Ru(CH2CHCHCH2)(CO)3* → Ru(CH2CHCHCH)(CO)3* + H* on Ru(0001)
functional: RPBE//rev-vdW-DF2
remark: a ligand is bound by another atom than usual
activation barrier from the adsorbed reactant: 0.33 eV

reaction Rh(CH2CHCHCH)(Cp)* → Rh(Cp)* + CH2CHCHCH* on Rh(100)
functional: optB88-vdW//rev-vdW-DF2
remark: the same calculation in rev-vdW-DF2 missed its lab check; an adsorbate's ring lies on the surface, and has nearly left its metal; the barrier may be too low, as DFT didn't follow the whole path
activation barrier from the adsorbed reactant: 0.87 eV

decomposition of surface-bound CH3CH(CH3)OH to surface-bound CH3C(CH3)OH and H on Mo(110) with 10.7 coadsorbed F atoms per nm², simulation cell of 1.12 nm² in the surface plane
functional: r2SCAN+rVV10//rev-vdW-DF2
remark: the same calculation in rev-vdW-DF2 missed its lab check on clean surfaces' barriers; the layer has a lower arrangement that the search missed; the barrier may be too high, as the path starts above the reactants' lowest state; the barrier may be too low, as DFT didn't follow the whole path
activation barrier from the adsorbed reactant: 1.61 eV